First-principles data

* In in place of one Mo atom 1.2 Å below the Si-terminated hexagonal MoSi2(10-11) surface, In relaxes off the site: r2SCAN+rVV10 on rescaled rev-vdW-DF2 geometries (remark: the same calculation in rev-vdW-DF2 missed its lab check on pure metals) substitution energy (In taken from gaseous InH3 minus 3/2 H2, Mo returned to solid Mo) -0.52 eV, segregation energy (from the like site 4.6 Å deep, negative if this site is favored) -3.30 eV